* Cd2SnPbPSb3 in P1: LDA near-Fermi-level density of states (DOS, window half-width ≈ 0.4 eV) 0.153 states/eV per atom